DFT results

Q: What does hybrid DFT (HSE06) give for Rb2BrI (space group R-3m) (remark: without LO-TO splitting)?
A: The highest Γ-point phonon frequency is 85 cm^-1.

Task: estimate the DFT (PBEsol) result for monoclinic MgSbS2Br (space group C2/m, No. 12) (remark: without LO-TO splitting).
Answer: highest Γ-point phonon frequency 344 cm^-1

Task: estimate the CHGNet 0.3.0 (machine-learned potential) result for AlGe2Sb (space group I-42d) (+1.6% biaxial strain in the (001) plane) (remark: doubtful: it relaxed to a cell whose proportions differ from the given one's by over 8%; without LO-TO splitting).
Answer: highest Γ-point phonon frequency 302 cm^-1

Task: estimate the rVV10 result for VWSe3Te (space group P3m1) (on the lattice of NbWSe3Te) (remark: without LO-TO splitting).
Answer: highest Γ-point phonon frequency 309 cm^-1

Q: What does HISS give for tetragonal Zr5Hg (space group P4/mmm, No. 123) (on the lattice of Zr5Zn) (remark: without LO-TO splitting)?
A: The highest Γ-point phonon frequency is 213 cm^-1.

Q: What does hybrid DFT (HSE06) give for rhombohedral KTlI2 (space group R3m, No. 160) (+4.5% uniaxial strain along [11-20]) (remark: without LO-TO splitting)?
A: The highest Γ-point phonon frequency is 100 cm^-1.

Task: estimate the DFT (r2SCAN) result for Ca2ZrSnN4 (space group P2/m) (remark: without LO-TO splitting).
Answer: highest Γ-point phonon frequency 623 cm^-1

Q: What does r²SCAN+rVV10 give for AuGaTe2 (space group P3m1) (remark: without LO-TO splitting)?
A: The highest Γ-point phonon frequency is 250 cm^-1.

Q: What does MACE-MPA-0 (machine-learned potential) give for tetragonal Cu2GaScS4 (space group I-42m, No. 121) (remark: without LO-TO splitting)?
A: The highest Γ-point phonon frequency is 331 cm^-1.

Q: What does DFT (PBEsol) give for rhombohedral In2Ga5Sb7 (space group R3m, No. 160) (remark: without LO-TO splitting)?
A: The highest Γ-point phonon frequency is 213 cm^-1.

Q: What does hybrid DFT (HSE06) give for MgPtCuTl (space group F-43m) (remark: without LO-TO splitting)?
A: The highest Γ-point phonon frequency is 232 cm^-1.

Q: What does PET-MAD-S 1.6 (machine-learned potential) give for CdSe (space group R3m) (-3% uniaxial strain along [1-100]) (remark: without LO-TO splitting)?
A: The highest Γ-point phonon frequency is 200 cm^-1.